{"formula": "Ba2ZrSnO6", "sg": "Fm-3m, #225", "xc": "r2SCAN with independent particles and G0W0's gap", "electronic permittivity by independent particles": 3.82, "Abbe number": 49.1, "spread of the onset of absorption between polarisations [eV]": 0.00, "absorption coefficient at 230 nm [per μm]": 0.00}